aqueous cleavage of the Si-O bond of Si(OH)3-OB(OH)3⁻ (a cluster model of borosilicate glass) by water (helped by NH3), 3 further explicit waters, etchant at 1 mol/L, associative path
functional: ωB97M-V/SMD//B3LYP-D4
remark: this method missed its lab check
electronic energy of the reactant complex relative to the separated reactants: -54.3 kJ/mol
electronic energy of the first transition state relative to the separated reactants (Si-O forms and H transfer): -9.3 kJ/mol
electronic energy of the first intermediate relative to the separated reactants (adduct): -26.9 kJ/mol
electronic energy of the second transition state relative to the separated reactants (H transfer): -18.1 kJ/mol
electronic energy of the second intermediate relative to the separated reactants (adduct): -31.1 kJ/mol
electronic energy of the third transition state relative to the separated reactants (Si-O breaks): -26.5 kJ/mol

the aqueous cleavage of the Si-O bond of Si(OSiH3)2F-OSiH3 (a cluster model of SiO2) by acetic acid, 3 further explicit waters, etchant at 1 mol/L, associative path
functional: ωB97M-V/SMD//B3LYP-D4
remark: this method missed its lab check
electronic energy of the reactant complex relative to the separated reactants: -41.9 kJ/mol
electronic energy of the first transition state relative to the separated reactants (Si-O forms): -18.0 kJ/mol
electronic energy of the intermediate relative to the separated reactants (adduct): -21.9 kJ/mol
electronic energy of the second transition state relative to the separated reactants (Si-O breaks and H transfer): 12.6 kJ/mol
electronic energy of the product complex relative to the separated reactants: -2.5 kJ/mol

aqueous GeH3-SiH3 + NH2O⁻ reaction (Ge–Si cleavage, SiGe cluster model), 3 further explicit waters, etchant at 1 mol/L, direct path with no adduct
functional: ωB97M-V/SMD//B3LYP-D4
remark: this method missed its lab check
electronic energy of the reactant complex relative to the separated reactants: -23.2 kJ/mol
electronic energy of the intermediate relative to the separated reactants (with the bond broken and a new group on the center): 49.8 kJ/mol
electronic energy of the second transition state relative to the separated reactants (H transfer): 87.6 kJ/mol
electronic energy of the product complex relative to the separated reactants: -31.9 kJ/mol

wet-etch step in which H3PO4 in water breaks the Si-O bond of the SiO2 cluster model SiF3-OSiH3, 2 further explicit waters, etchant at 1 mol/L, associative path
functional: ωB97M-V/SMD//B3LYP-D4
remark: this method missed its lab check
electronic energy of the reactant complex relative to the separated reactants: -27.5 kJ/mol
electronic energy of the first transition state relative to the separated reactants (Si-O forms): -32.2 kJ/mol
electronic energy of the first intermediate relative to the separated reactants (adduct): -45.0 kJ/mol
electronic energy of the second transition state relative to the separated reactants (Si-O forms): -17.8 kJ/mol
electronic energy of the second intermediate relative to the separated reactants (adduct): -49.0 kJ/mol
electronic energy of the third transition state relative to the separated reactants (H transfer): -41.2 kJ/mol

oxidative attack of H2O2 on the Ge–Ge bond of the SiGe model cluster Ge(GeH3)(SiH3)(OH)-GeH3 in aqueous solution, 3 further explicit waters, etchant at 1 mol/L, one-step oxidation
functional: ωB97M-V/SMD//B3LYP-D4
remark: this method missed its lab check
electronic energy of the reactant complex relative to the separated reactants: -39.4 kJ/mol
electronic energy of the transition state relative to the separated reactants (2 Ge-O bonds form, Ge-Ge breaks and O-O breaks): 96.5 kJ/mol
electronic energy of the product complex relative to the separated reactants: -409.2 kJ/mol

NH2O⁻ attack on the germanium model cluster Ge(GeH3)3-H in water with cleavage of the Ge–H bond, 3 further explicit waters, etchant at 1 mol/L, direct path with no adduct
functional: ωB97M-V/SMD//B3LYP-D4
remark: this method missed its lab check
electronic energy of the reactant complex relative to the separated reactants: -32.0 kJ/mol
electronic energy of the transition state relative to the separated reactants (Ge-O forms, Ge-H breaks and H transfer): 83.9 kJ/mol
electronic energy of the product complex relative to the separated reactants: -2.8 kJ/mol

wet chemical oxidation of the In-N bond in InN (cluster model In(OH)2(H2O)-NH2) by aqueous Br2, 3 further explicit waters, etchant at 1 mol/L, multistep oxidation
functional: ωB97M-V/SMD//B3LYP-D4
remark: this method missed its lab check; includes the metal's uptake of water; the metal may hold too few waters
electronic energy of the reactant complex relative to the separated reactants: -52.3 kJ/mol
electronic energy of the third transition state relative to the separated reactants (In-Br forms and In-O breaks): -91.6 kJ/mol
electronic energy of the fourth transition state relative to the separated reactants (In-N breaks): -106.9 kJ/mol

aqueous-phase HCl attack cleaving the Ti–N linkage of the TiF3-NHTi(OH)3 cluster representing an oxidized titanium nitride surface, 3 further explicit waters, etchant at 1 mol/L, its parts already together, a path on which the metal first binds the new group
functional: ωB97M-V/SMD//B3LYP-D4
remark: this method missed its lab check; includes the metal's uptake of water; the metal may hold too few waters; forms with a further bridge, which can be much lower, were left out
electronic energy of the reactant complex relative to the separated reactants: -176.3 kJ/mol
electronic energy of the first transition state relative to the separated reactants (Ti-Cl forms): -145.5 kJ/mol
electronic energy of the intermediate relative to the separated reactants (with the bond whole and a new group other than water on the metal): -179.7 kJ/mol
electronic energy of the second transition state relative to the separated reactants (Ti-N breaks): -131.4 kJ/mol
electronic energy of the product complex relative to the separated reactants: -223.6 kJ/mol

oxidation of the Si–Si bond in the silicon cluster model SiH(SiH3)2-SiH3 by HO2⁻ in aqueous solution, 2 further explicit waters, etchant at 1 mol/L, multistep oxidation
functional: ωB97M-V/SMD//B3LYP-D4
remark: this method missed its lab check
electronic energy of the reactant complex relative to the separated reactants: -31.1 kJ/mol
electronic energy of the first transition state relative to the separated reactants (Si-O forms): -28.5 kJ/mol
electronic energy of the intermediate relative to the separated reactants (with the bond whole): -47.8 kJ/mol
electronic energy of the second transition state relative to the separated reactants (Si-O forms, Si-Si breaks, O-O breaks and H transfer): -4.9 kJ/mol
electronic energy of the product complex relative to the separated reactants: -538.3 kJ/mol

Si nitride Si-N scission by H3PO4 (SiF3-NHSiF3 cluster, aqueous phase), 3 further explicit waters, etchant at 1 mol/L, associative path
functional: ωB97M-V/SMD//B3LYP-D4
remark: this method missed its lab check
electronic energy of the reactant complex relative to the separated reactants: -40.0 kJ/mol
electronic energy of the first transition state relative to the separated reactants (Si-O forms and 2 H transfers): -29.6 kJ/mol
electronic energy of the first intermediate relative to the separated reactants (adduct): -87.3 kJ/mol
electronic energy of the second transition state relative to the separated reactants (Si-O forms): -49.3 kJ/mol
electronic energy of the second intermediate relative to the separated reactants (adduct): -71.2 kJ/mol
electronic energy of the third transition state relative to the separated reactants (H transfer): -47.0 kJ/mol

Ge–Ge bond cleavage in GeH(GeH3)(OH)-GeH3 (Ge cluster model) by H2O, assisted by NH3, in aqueous solution, 3 further explicit waters, etchant at 1 mol/L, associative path
functional: ωB97M-V/SMD//B3LYP-D4
remark: this method missed its lab check
electronic energy of the reactant complex relative to the separated reactants: -38.2 kJ/mol
electronic energy of the first transition state relative to the separated reactants (Ge-O forms and H transfer): 1.5 kJ/mol
electronic energy of the first intermediate relative to the separated reactants (adduct): -4.5 kJ/mol
electronic energy of the second transition state relative to the separated reactants (Ge-Ge breaks): 39.4 kJ/mol
electronic energy of the second intermediate relative to the separated reactants (with the bond broken and a new group on the center): 18.8 kJ/mol
electronic energy of the third transition state relative to the separated reactants (H transfer): 62.8 kJ/mol

aqueous cleavage of the Ge-H bond of GeH2(GeH3)-H (a cluster model of germanium) by acid hydrolysis with H3O⁺, 3 further explicit waters, etchant at 1 mol/L, direct path with no adduct
functional: ωB97M-V/SMD//B3LYP-D4
remark: this method missed its lab check
electronic energy of the reactant complex relative to the separated reactants: -23.3 kJ/mol
electronic energy of the transition state relative to the separated reactants (Ge-O forms, Ge-H breaks and 2 H transfers): 89.4 kJ/mol
electronic energy of the product complex relative to the separated reactants: -10.0 kJ/mol